| compound | space group | case | theory | remark | result |
|---|---|---|---|---|---|
| HfTaN | P4/nmm, #129 | - | MACE-MPA-0 (machine-learned potential) | - | elastic stiffness c44 125.4 GPa; ν (Hill average) 0.305; polycrystalline longitudinal elastic wave velocity v_l 5.267 km s⁻¹; polycrystalline transverse sound velocity 2.791 km s⁻¹; θ_D from elastic constants 386.4 K |
| Lu2Rh5B4 | Fmmm, #69 | - | HSE06 hybrid DFT | doubtful: it includes the strain energy of another functional's geometry | enthalpy of formation -0.89 eV atom⁻¹ |
| Pt2Ni6Ge3Si5 | Pm, #6 | neutral Si-site vacancy (V_Si) (site 4 of 5), 32-site supercell | DFT-LDA | - | electronic DOS in a window of about ±0.4 eV centered on the Fermi energy 0.331 states/eV per atom |
| Ag2GaAl6 | C2/m | neutral C interstitial, 27-atom cell, from the pure elements | r2SCAN+SOC | doubtful: it includes the strain energy of another functional's geometry | E_form 1.23 eV |
| Sc4HfCu5 | P4/mmm, #123 | - | GGA-PBEsol | - | electronic DOS in a window of about ±0.2 eV centered on the Fermi energy 0.826 states/eV per atom; Voigt–Reuss–Hill shear modulus 42.44 GPa; Young's modulus (Voigt–Reuss–Hill average) 112.0 GPa; elastic stiffness c11 140.2 GPa; elastic stiffness c12 88.67 GPa; elastic stiffness c13 81.02 GPa |
| SrAg6As2 | P4/mmm | - | r2SCAN meta-GGA | - | electronic DOS in a window of about ±0.4 eV centered on the Fermi energy 0.299 states/eV per atom |
| TlCl (thallium chloride) | Fm-3m, #225 | (110) facet, 11.2 Å thick film | HSE06 hybrid DFT | - | conduction band minimum below the vacuum level 2.84 eV |
| BaPd3Ga2 | P6/mmm, #191 | Si-on-Ga substitution (Si_Ga), substitution level 1/12 | HSE06 hybrid DFT | - | substitution energy E_sub 0.27 eV |
| MnCo2Ga3 | P4/mmm, #123 | - | HSE06 hybrid DFT | - | electronic DOS in a window of about ±0.2 eV centered on the Fermi energy 0.213 states/eV per atom; near-E_F spin polarization -22.51 %; largest single-site spin moment (m_max) 3.383 μ_B |
| TmCo2B2C | I4/mmm | - | HSE06 hybrid DFT | - | calculated energy band gap 0.00 eV |
| VSnGe | P3212 | - | r2SCAN+rVV10 | - | magnetic moment 0.32 μ_B/atom |
| FrNa2Li2CuP2 | C2/m, #12 | - | GGA-PBEsol | - | enthalpy of formation -0.36 eV atom⁻¹ |